First-principles data

Ni2Ti2Zr in P4/mbm
functional: r2SCAN
intensity reflection coefficient at 450 nm: 53 %
intensity reflection coefficient at 550 nm: 55 %
intensity reflection coefficient at 633 nm: 60 %
intensity reflection coefficient at 650 nm: 61 %

SmPtSn in P-62m
functional: r2SCAN
intensity reflection coefficient at 450 nm: 46 %
intensity reflection coefficient at 550 nm: 52 %
intensity reflection coefficient at 633 nm: 51 %
intensity reflection coefficient at 650 nm: 53 %

Al2AgIr2CrTi2 in P-4m2
functional: r2SCAN
intensity reflection coefficient at 450 nm: 46 %
intensity reflection coefficient at 550 nm: 52 %
intensity reflection coefficient at 633 nm: 51 %
intensity reflection coefficient at 650 nm: 51 %

η-Cu2In in P63/mmc
functional: r2SCAN
intensity reflection coefficient at 450 nm: 70 %
intensity reflection coefficient at 550 nm: 71 %
intensity reflection coefficient at 633 nm: 65 %
intensity reflection coefficient at 650 nm: 64 %

InPdIrSc in F-43m
functional: r2SCAN
intensity reflection coefficient at 450 nm: 42 %
intensity reflection coefficient at 550 nm: 40 %
intensity reflection coefficient at 633 nm: 46 %
intensity reflection coefficient at 650 nm: 47 %

Ba4Mg3Ga in P4/mmm
functional: r2SCAN
intensity reflection coefficient at 450 nm: 55 %
intensity reflection coefficient at 550 nm: 57 %
intensity reflection coefficient at 633 nm: 52 %
intensity reflection coefficient at 650 nm: 51 %

MgPdAuZn in Pmmm
functional: r2SCAN
intensity reflection coefficient at 450 nm: 55 %
intensity reflection coefficient at 550 nm: 65 %
intensity reflection coefficient at 633 nm: 68 %
intensity reflection coefficient at 650 nm: 70 %

Sc2Au4Zn5 in Fmmm
functional: r2SCAN
intensity reflection coefficient at 450 nm: 51 %
intensity reflection coefficient at 550 nm: 56 %
intensity reflection coefficient at 633 nm: 60 %
intensity reflection coefficient at 650 nm: 60 %